Simulation summary

Within transition-state theory on rev-vdW-DF2//r²SCAN+rVV10, the reaction O-H* + MoO2Cl2 → O-MoO2Cl* + HCl at a full inhibitor layer of HCOOH (bound by HCOOH + OH* → CHO2* + H2O; 4.1 per nm²), less one molecule per cell, on amorphous SiO2 with 4.1 OH per nm² (1.45 nm² cell, gas at 10 Pa) (remark: not checked against measurements; one patch of a glass that a learned potential made; the slab has a lower form; with estimated vibrations) is found to have an Arrhenius activation energy for reaction from the adsorbed state (400 °C) of 1.30 eV, a base-10 logarithm of the unimolecular rate constant from the adsorbed state in s⁻¹ at 400 °C of 3.5, a log10(k_−1/s⁻¹) for the reverse step at 400 °C of 9.3, an Arrhenius activation energy of the gaseous product's desorption step, 400 °C of 0.37 eV, a common logarithm of k_des in s⁻¹ for the volatile product at 400 °C of 13.0 and a log10 of the reactive uptake coefficient at 400 °C of -8.2.
Within transition-state theory on HSE06-D3(BJ)//r²SCAN+rVV10, the reaction Mo(cht)(CO)3 → Mo(cht)(CO)2* + CO (Mo(cht)(CO)3 = tricarbonyl(cycloheptatriene)molybdenum) on AlN(0001) surface terminated by NH₂ on three quarters of the top Al and by NH₃ on the remaining quarter (cell footprint 1.00 nm², gas pressure set to 10 Pa) (remark: r2SCAN+rVV10 missed its lab check on sticking probabilities; the polar slab has an unscreened field) is found to have an Arrhenius activation energy for reaction from the adsorbed state (250 °C) of 1.73 eV, a base-10 logarithm of the unimolecular rate constant from the adsorbed state in s⁻¹ at 250 °C of -3.9, a log10(k_−1/s⁻¹) for the reverse step at 250 °C of 6.1 and a log10 of the reactive uptake coefficient at 250 °C of -15.6.
The reaction Ru(chd)(CO)3 → Ru(chd)(CO)2* + CO* (Ru(chd)(CO)3 = tricarbonyl(1,3-cyclohexadiene)ruthenium) at a full inhibitor layer of aniline (bound by aniline → C6H6N* + ½ H2; 1.9 per nm²), less one molecule per cell, on clean Ru(0001) (cell footprint 1.57 nm², gas pressure set to 10 Pa) was studied in transition-state theory on r²SCAN+rVV10 (remark: not checked against measurements; with estimated vibrations), where its Arrhenius activation energy for reaction from the adsorbed state (250 °C) equals 0.10 eV, its log10 A (s⁻¹), reaction from the adsorbed state, 250 °C equals 13.1, its base-10 logarithm of the unimolecular rate constant from the adsorbed state in s⁻¹ at 250 °C equals 12.1, its log10(k_−1/s⁻¹) for the reverse step at 250 °C equals 7.5 and its log10 of the reactive uptake coefficient at 250 °C equals 0.0.
The reaction [C4H10O3P]H* + Hf(NMe2)4 → [C4H10O3P]Hf(NMe2)3* + HNMe2 (Hf(NMe2)4 = tetrakis(dimethylamido)hafnium) at a full inhibitor layer of butylphosphonic acid (bound by BuPO3H2 → PC4H10O3* + H*; 3.8 per nm²) on pristine C54-TiSi₂(001) (cell footprint 1.57 nm², gas pressure set to 10 Pa) was studied in transition-state theory on optB88-vdW//r²SCAN+rVV10 (remark: not checked against measurements; from a constrained structure, not a true saddle; other bonds change too; the slab has a lower form; the top may be a constrained point on the way into the layer; with estimated vibrations), where its Arrhenius activation energy for reaction from the adsorbed state (250 °C) equals 0.28 eV, its base-10 logarithm of the unimolecular rate constant from the adsorbed state in s⁻¹ at 250 °C equals 5.8, its log10(k_−1/s⁻¹) for the reverse step at 250 °C equals 6.4 and its log10 of the reactive uptake coefficient at 250 °C equals -3.4.
The reaction Ru(dmbd)(CO)2* + H2 → Ru(dmbd)(CO)2(H2) (which leaves the surface) on β-Si3N4(0001) with 6.0 OH and 6.0 NH per nm², carrying the product of Ru(dmbd)(CO)3 → Ru(dmbd)(CO)2* + CO (cell footprint 1.50 nm², gas pressure set to 10 Pa) was studied in transition-state theory on rev-vdW-DF2//r²SCAN+rVV10 (remark: not checked against measurements; the saddle may be that of another motion; the slab has a lower form), where its Arrhenius activation energy for reaction from the adsorbed state (250 °C) equals 0.45 eV, its base-10 logarithm of the unimolecular rate constant from the adsorbed state in s⁻¹ at 250 °C equals 8.1, its log10(k_−1/s⁻¹) for the reverse step at 250 °C equals 8.4 and its log10 of the reactive uptake coefficient at 250 °C equals -4.8.
The reaction Ru(tmm)(CO)3 → Ru(tmm)(CO)2* + CO (Ru(tmm)(CO)3 = tricarbonyl(trimethylenemethane)ruthenium) at a full inhibitor layer of (dimethylamino)trimethylsilane (bound by SiMe3(NMe2) + H* → SiC3H9* + C2H7N; 2.5 per nm²) on disordered RuO2 layer on Ru(0001), with 3.8 OH per nm² (a model of ruthenium's native oxide) (1.57 nm² cell, gas at 10 Pa) was studied in transition-state theory on r²SCAN+rVV10 (remark: not checked against measurements; a surface atom is drawn up, over an unknown barrier; from a constrained structure, not a true saddle; one patch of a glass that a learned potential made; the true top may be higher; with estimated vibrations), where its Arrhenius activation energy for reaction from the adsorbed state (250 °C) equals 2.04 eV, its log10 A (s⁻¹), reaction from the adsorbed state, 250 °C equals 12.4, its base-10 logarithm of the unimolecular rate constant from the adsorbed state in s⁻¹ at 250 °C equals -7.2 and its log10 of the reactive uptake coefficient at 250 °C equals -20.7.
The reaction MoF6 → MoF5* + F* at a full inhibitor layer of 3-hexyne (bound by hexyne → C6H9* + ½ H2; 3.4 per nm²) on bare W(110) (1.48 nm² cell, gas at 10 Pa) was studied in transition-state theory on rev-vdW-DF2//r²SCAN+rVV10 (remark: not checked against measurements; each molecule is taken to wait as the bound ion; from a constrained structure, not a true saddle; its electronic state is in doubt; the adsorbed precursor is ionized, so this holds only at about one per cell; with estimated vibrations), where its Arrhenius activation energy for reaction from the adsorbed state (400 °C) equals 0.73 eV, its base-10 logarithm of the unimolecular rate constant from the adsorbed state in s⁻¹ at 400 °C equals 6.5 and its log10 of the forward rate per site in s⁻¹ at 400 °C, ignoring the reverse reaction equals 2.4.
Within transition-state theory on rev-vdW-DF2//r²SCAN+rVV10, the reaction O-H* + MoO2Cl2 → O-MoO2Cl* + HCl on OH-covered wurtzite CoO(0001) (5.7 bridging OH/nm²) as a model for the native oxide on Co (cell footprint 1.40 nm², gas pressure set to 10 Pa) (remark: this method missed its lab check on sticking probabilities; a lower path may exist; a structure isn't fully relaxed; includes a rearrangement of the surface; other bonds change too; this method nearly closes the oxide's gap) is found to have an Arrhenius activation energy for reaction from the adsorbed state (250 °C) of 1.32 eV and a base-10 logarithm of the unimolecular rate constant from the adsorbed state in s⁻¹ at 250 °C of -0.6.
The reaction [C4H9S]* + MoCl5 → Cl* + [C4H9S]MoCl4 at a full inhibitor layer of butanethiol (bound by BuSH + OH* → C4H9S* + H2O; 3.3 per nm²) on a-HfO₂ (6.7 OH/nm²) (cell footprint 1.19 nm², gas pressure set to 10 Pa) was studied in transition-state theory on r²SCAN+rVV10 (remark: not checked against measurements; an unconfirmed saddle; one patch of a glass that a learned potential made; with estimated vibrations), where its Arrhenius activation energy for reaction from the adsorbed state (400 °C) equals 0.49 eV, its log10 A (s⁻¹), reaction from the adsorbed state, 400 °C equals 13.2, its base-10 logarithm of the unimolecular rate constant from the adsorbed state in s⁻¹ at 400 °C equals 9.5 and its log10 of the reactive uptake coefficient at 400 °C equals 0.0.
The reaction MoOCl3* + H2 → MoHOCl2* + HCl on amorphous Al2O3 with 7.2 OH per nm², carrying the product of O-H* + MoOCl4 → O-MoOCl3* + HCl (1.11 nm² cell, gas at 10 Pa) was studied in transition-state theory on rev-vdW-DF2//r²SCAN+rVV10 (remark: not checked against measurements; one patch of a glass that a learned potential made; the slab has a lower form), where its Arrhenius activation energy for reaction from the adsorbed state (250 °C) equals 0.99 eV, its base-10 logarithm of the unimolecular rate constant from the adsorbed state in s⁻¹ at 250 °C equals 1.6, its log10(k_−1/s⁻¹) for the reverse step at 250 °C equals 10.0, its Arrhenius activation energy of the gaseous product's desorption step, 250 °C equals 0.30 eV, its common logarithm of k_des in s⁻¹ for the volatile product at 250 °C equals 12.5 and its log10 of the reactive uptake coefficient at 250 °C equals -12.0.
The reaction HexSH → C6H13S* + H* (by S-H scission; HexSH = hexanethiol) on clean Cu(111) (cell footprint 0.88 nm², gas pressure set to 10 Pa) was studied in transition-state theory on r²SCAN+rVV10 (remark: this method missed its lab check on sticking probabilities; crowded by its periodic images), where its Arrhenius activation energy for reaction from the adsorbed state (250 °C) equals 0.30 eV, its log10 A (s⁻¹), reaction from the adsorbed state, 250 °C equals 13.3 and its base-10 logarithm of the unimolecular rate constant from the adsorbed state in s⁻¹ at 250 °C equals 10.4.
Within transition-state theory on HSE06-D3(BJ)//r²SCAN+rVV10, the reaction [C2H5O]* + MoCl5 → Cl* + [C2H5O]MoCl4 at a full inhibitor layer of ethanol (bound by EtOH + OH* → C2H5O* + H2O; 4.7 per nm²), less one molecule per cell, on amorphous Ta2O5 with 4.7 OH per nm² (1.27 nm² cell, gas at 10 Pa) (remark: not checked against measurements; from a constrained structure, not a true saddle; one patch of a glass that a learned potential made; the slab has a lower form; the top may be a constrained point on the way into the layer; with estimated vibrations) is found to have an Arrhenius activation energy for reaction from the adsorbed state (400 °C) of 0.79 eV, a base-10 logarithm of the unimolecular rate constant from the adsorbed state in s⁻¹ at 400 °C of 6.7 and a log10 of the reactive uptake coefficient at 400 °C of -1.9.
Within transition-state theory on r²SCAN+rVV10, the reaction [C5H7O2]* + Ru(PhEt)(Et-chd) → [C5H7O2]Ru(PhEt)* + Et-chd (Ru(PhEt)(Et-chd) = (1-ethyl-1,4-cyclohexadiene)(ethylbenzene)ruthenium) at a full inhibitor layer of acetylacetone (enol) (bound by Hacac → C5H7O2* + ½ H2; 3.4 per nm²) on clean TiN (100) facet (cell footprint 1.78 nm², gas pressure set to 10 Pa) (remark: not checked against measurements; from a constrained structure, not a true saddle; with estimated vibrations) is found to have an Arrhenius activation energy for reaction from the adsorbed state (250 °C) of 5.14 eV, a log10 A (s⁻¹), reaction from the adsorbed state, 250 °C of 13.9, a base-10 logarithm of the unimolecular rate constant from the adsorbed state in s⁻¹ at 250 °C of -35.6 and a log10 of the reactive uptake coefficient at 250 °C of -49.0.
The reaction O-H* + Ti(NMe2)4 → O-Ti(NMe2)3* + HNMe2 (Ti(NMe2)4 = tetrakis(dimethylamido)titanium) at a full inhibitor layer of aniline (bound by aniline + OH* → C6H6N* + H2O; 2.7 per nm²), less one molecule per cell, on a-TiO₂ (4.1 OH/nm²) (cell footprint 1.46 nm², gas pressure set to 10 Pa) was studied in transition-state theory on optB88-vdW//r²SCAN+rVV10 (remark: not checked against measurements; one patch of a glass that a learned potential made; with estimated vibrations), where its Arrhenius activation energy for reaction from the adsorbed state (250 °C) equals 0.75 eV, its base-10 logarithm of the unimolecular rate constant from the adsorbed state in s⁻¹ at 250 °C equals 5.9, its log10(k_−1/s⁻¹) for the reverse step at 250 °C equals -1.2 and its log10 of the reactive uptake coefficient at 250 °C equals -0.1.
The reaction aniline → NHPh* + H* (by N-H scission) on a-InGaZnO₄ (6.9 OH/nm²) (cell footprint 1.16 nm², gas pressure set to 10 Pa) was studied in transition-state theory on optB88-vdW//r²SCAN+rVV10 (remark: r2SCAN+rVV10 missed its lab check on sticking probabilities; one patch of a glass that a learned potential made; the slab has a lower form; with estimated vibrations), where its Arrhenius activation energy for reaction from the adsorbed state (250 °C) equals 0.41 eV, its base-10 logarithm of the unimolecular rate constant from the adsorbed state in s⁻¹ at 250 °C equals 9.4, its log10(k_−1/s⁻¹) for the reverse step at 250 °C equals 7.1 and its log10 of the forward rate per site in s⁻¹ at 250 °C, ignoring the reverse reaction equals 4.3.
Within transition-state theory on optB88-vdW//r²SCAN+rVV10, the reaction HfI4 → HfI3* + I* on hydroxylated m-ZrO₂(1̄11) with 4.5 × 10¹⁴ bridging OH/cm² (cell footprint 1.33 nm², gas pressure set to 10 Pa) (remark: r2SCAN+rVV10 missed its lab check on sticking probabilities; includes a rearrangement of the surface) is found to have an Arrhenius activation energy for reaction from the adsorbed state (250 °C) of 0.41 eV, a base-10 logarithm of the unimolecular rate constant from the adsorbed state in s⁻¹ at 250 °C of 8.4 and a log10 of the forward rate per site in s⁻¹ at 250 °C, ignoring the reverse reaction of 3.9.